A vanadium-for-Cd substitution in rhombohedral CdCN₂ (R-3m) (6.25% V) was studied in r²SCAN, where its total magnetic moment per cell equals 3 Bohr magnetons and its largest single-site spin moment (m_max) equals 2.410 Bohr magnetons.
A Be_O center in 2H-NiBaO₃ (P6₃/mmc) (1 in 18) was studied in r²SCAN+rVV10, where its total magnetic moment per cell equals 2 Bohr magnetons and its largest single-site spin moment (m_max) equals 0.497 Bohr magnetons.
A N_O center in tetragonal strontium copper oxide SrCu₂O₂ (I4₁/amd) (12.5% N) was studied in GGA-PBEsol, where its total magnetic moment per cell equals 0.971 Bohr magnetons and its largest single-site spin moment (m_max) equals 0.226 Bohr magnetons.
A neutral Va_Al center (site 1 of 2) in monoclinic indium gallium aluminum arsenide In₃GaAl₂As₆ (Cm) (36-atom cell) was studied in LDA (remark: doubtful), where its total magnetic moment per cell equals 0.969 Bohr magnetons.